Computed values

[r2SCAN] Ba2SiSe4 (P21/m), Rb substituting for Ba (11-fold site), 6.25% Rb: lattice parameter a = 7.002 Å, b = 6.994 Å, c-axis lattice parameter = 9.302 Å, ⟨d⟩ from the doped site to its 11 NNs = 3.607 Å, change in average atomic volume = -0.239 %